Simulation summary

Mg₃IrO₆ [Ia3̄] was studied in r2SCAN, where its D_calc equals 5.62 g/cm^3 and its atomization energy per atom equals 4.98 eV/atom.
Mn₂Ni [Pnma] was studied in r2SCAN, where its D_calc equals 7.21 g/cm^3, its E_compound − E_competing phases equals 42 meV atom⁻¹, its atomization energy per atom equals 3.86 eV/atom and its electronic DOS g(EF) equals 0.38 per eV per atom.
WS₄ [P1] was studied in r2SCAN+rVV10, where its D_calc equals 4.43 g/cm^3, its E_compound − E_competing phases equals 27 meV atom⁻¹ and its atomization energy per atom equals 4.66 eV/atom.
Within r2SCAN+U, Y₂NiSiO₆ [P2₁/c] is found to have a D_calc of 4.58 g/cm^3 and an E_compound − E_competing phases of 87 meV atom⁻¹.
Sr2NiFeN2 [P42/mnm] was studied in r2SCAN, where its D_calc equals 5.13 g/cm^3, its atomization energy per atom equals 4.35 eV/atom and its electronic DOS g(EF) equals 0.23 per eV per atom.
Within r2SCAN+U, CoPd2ZrO6 [P-1] is found to have a D_calc of 6.93 g/cm^3 and an E_compound − E_competing phases of 101 meV atom⁻¹.
Within r2SCAN+U, SrMnWO₆ [P2₁/c] is found to have a D_calc of 6.26 g/cm^3 and an E_compound − E_competing phases of 151 meV atom⁻¹.
Within r2SCAN+U, CuFeO₂ (copper(I) ferrite) [P4₂/mmc] is found to have a D_calc of 4.43 g/cm^3 and an E_compound − E_competing phases of 121 meV atom⁻¹. As measured, CuFeO2 (delafossite, R-3m) has a density of 5.52 g/cm³ (calculated from cell of artificial material, X-ray density).
Within r2SCAN+rVV10, Rh₅As₄P [Pmc2₁] is found to have a D_calc of 9.27 g/cm^3, an E_compound − E_competing phases of 81 meV atom⁻¹, an atomization energy per atom of 5.05 eV/atom and an electronic DOS g(EF) of 0.43 per eV per atom.
Within r2SCAN, Cd2Zn3O5 [C2] is found to have a D_calc of 6.21 g/cm^3, an E_compound − E_competing phases of 51 meV atom⁻¹ and an atomization energy per atom of 3.51 eV/atom.
Within r2SCAN, LiZr₂S₃ [P321] is found to have a D_calc of 4.53 g/cm^3, an E_compound − E_competing phases of 8 meV atom⁻¹, an atomization energy per atom of 5.42 eV/atom and an electronic DOS g(EF) of 0.12 per eV per atom.
CoSbO₃ [P4/nmm] was studied in r2SCAN+U+rVV10, where its D_calc equals 5.90 g/cm^3 and its E_compound − E_competing phases equals 271 meV atom⁻¹.